Formula & Space group & Method & Remark & Result \\
\hline
tetragonal Cs2 F5 Hg1 & P4/mmm, no. 123 & GGA-PBEsol & - & lowest optical phonon frequency at Γ (imaginary shown as negative) 34.56 cm⁻¹ \\
tetragonal Fr2 I5 Mo1 O1 & I4mm, no. 107 & GGA-PBEsol & not the ground state & maximum atom-resolved spin moment 0.417 Bohr magnetons \\